DFT results

| crystal | case | method | remark | result |
|---|---|---|---|---|
| clean amorphous Al2O3 surface | surface Al atom (bonded to 4 O, and to Cl of the adsorbate; 1.0 Å below the adsorbate-free surface's top heavy atom) beside reacted HfCl4 (split into Cl3Hf (on Al and O) and Cl (on Al)), adsorbate coverage of 0.90 per nm² | PBEsol ΔSCF on r2SCAN+rVV10 geometries | its lab check passed, but had no case like this; one small patch, and a learned potential made the glass; its calibration, in a metal, may not carry over; other products may be lower | binding energy E_b of the aluminum 2p3/2 level with respect to the vacuum level of the surface without adsorbates (calibrated to one measured line) 80.10 eV |
| pristine NiAl (110) facet | surface Al atom (bonded to 6 Ni and 2 Al, and to N of the adsorbate; 0.2 Å above the adsorbate-free surface's top heavy atom; one of 2 alike) beside intact adsorbed SiH(NMe2)3, adsorbate coverage of 1.08 per nm² | PBEsol ΔSCF on r2SCAN+rVV10 geometries | its lab check passed, but had no case like this; its calibration, in a metal, may not carry over; at best metastable, as a reacted form is lower | Al 2p3/2 binding energy (referenced to the Fermi level, calibrated to one measured line) 72.72 eV |
| pristine RuAl (110) facet | surface Al atom (bonded to 6 Ru and 3 Al, and to N and C of the adsorbate; 0.3 Å below the adsorbate-free surface's top heavy atom) beside intact adsorbed pyridine, adsorbate coverage of 1.00 per nm² | PBEsol ΔSCF on r2SCAN+rVV10 geometries | its lab check passed, but had no case like this; its calibration, in a metal, may not carry over | Al 2p3/2 binding energy (referenced to the Fermi level, calibrated to one measured line) 72.16 eV |